| Crystal | Space group | Functional | Remark | Mixing energy relative to GeO2 and SiO2 in the Pbcn structure [meV/atom] |
|---|---|---|---|---|
| Si3GeO8 | No. 3 | PBEsol+D3(BJ) | doubtful: it includes the strain energy of another functional's geometry | 13.14 |